At the GGA-PBE level, Ni2P2U (I4/mmm) shows a net spin moment of 0.00 Bohr magnetons per atom.
According to r²SCAN, CoHf4P (I422) has a net spin moment of 0.00 Bohr magnetons per atom.
At the r²SCAN level, CoAlO3 (R-3) shows a net spin moment of 0.00 Bohr magnetons per atom.
According to r²SCAN, Mo2MnB3 (Cmcm) has a net spin moment of 0.42 Bohr magnetons per atom.